DFT results

orthorhombic Nb3Al in Cmcm, (0 0 1) face, slab: large | r²SCAN | r²SCAN adsorption energy of Cl -2.60 eV | energy of adsorption of OH (r²SCAN meta-GGA) -2.11 eV | E_ads(Cl) − E_ads(OH) (r²SCAN) -0.496 eV